Compound	Space group	Method	Result
IrPaSi2	No. 63	r²SCAN	nearest-neighbour Ir–Si distance 2.34 Å; nearest-neighbour Pa–Si distance 3.07 Å
Ba2CuGa7	No. 99	r²SCAN	nearest-neighbour Cu–Ga distance 2.55 Å; smallest gallium–gallium separation d_min 2.65 Å; nearest-neighbour Ba–Ga distance 3.37 Å
AsC2Hf4Zn	No. 187	r²SCAN	nearest-neighbour Hf–C distance 2.30 Å; nearest-neighbour Hf–As distance 2.72 Å; nearest-neighbour Hf–Zn distance 2.94 Å
AgAu7In2Sb2	No. 12	r²SCAN	nearest-neighbour Au–In distance 2.69 Å; nearest-neighbour Au–Sb distance 2.78 Å; nearest-neighbour Ag–Au distance 2.86 Å
Cr2Li2MnO24P6Ti2	No. 2	r2SCAN+U	nearest-neighbour P–O distance 1.50 Å; nearest-neighbour Ti–O distance 1.89 Å; nearest-neighbour Cr–O distance 1.92 Å; nearest-neighbour Li–O distance 2.00 Å; nearest-neighbour Mn–O distance 2.20 Å
AlRhSc2	No. 216	r²SCAN	nearest-neighbour Sc–Al distance 2.81 Å; nearest-neighbour Sc–Rh distance 2.81 Å
FeO6Rh2	No. 162	r2SCAN+U	nearest-neighbour Rh–O distance 1.96 Å; nearest-neighbour Fe–O distance 2.03 Å
Au2Sn3	No. 12	r²SCAN	nearest-neighbour Au–Sn distance 2.72 Å
(NH4)2CuBr4·2H2O	No. 136	r2SCAN+rVV10	nearest-neighbour H–O distance 0.98 Å; nearest-neighbour N–H distance 1.03 Å; nearest-neighbour Cu–O distance 1.94 Å; nearest-neighbour H–Br distance 2.30 Å; nearest-neighbour Cu–Br distance 2.42 Å
Br3Cs2O2Rb5	No. 139	r2SCAN+rVV10	nearest-neighbour Cs–O distance 2.69 Å; nearest-neighbour Rb–O distance 2.72 Å; nearest-neighbour Rb–Br distance 3.57 Å
Li3Y3MnS8	R-3m	r²SCAN	nearest-neighbour Mn–S distance 2.43 Å; nearest-neighbour Li–S distance 2.66 Å; nearest-neighbour Y–S distance 2.69 Å
CaCuSrTe3	No. 63	r2SCAN+rVV10	nearest-neighbour Cu–Te distance 2.62 Å; nearest-neighbour Ca–Te distance 3.08 Å; nearest-neighbour Sr–Te distance 3.33 Å
Pu2RbS8Sb	No. 8	r2SCAN+rVV10	smallest sulfur–sulfur separation d_min 2.06 Å; nearest-neighbour Sb–S distance 2.44 Å; nearest-neighbour Pu–S distance 2.70 Å; nearest-neighbour Rb–S distance 3.22 Å
Co4MoNi15	No. 123	r²SCAN	nearest-neighbour Co–Ni distance 2.45 Å; smallest nickel–nickel separation d_min 2.46 Å; nearest-neighbour Mo–Ni distance 2.49 Å
Cs2RbPb2Cl7	I4/mmm	r2SCAN+rVV10	nearest-neighbour Pb–Cl distance 2.81 Å; nearest-neighbour Cs–Cl distance 3.36 Å; nearest-neighbour Rb–Cl distance 3.82 Å
Al2Cu4MgV	No. 123	r²SCAN	nearest-neighbour Cu–Al distance 2.57 Å; nearest-neighbour V–Cu distance 2.57 Å; nearest-neighbour Mg–Cu distance 2.61 Å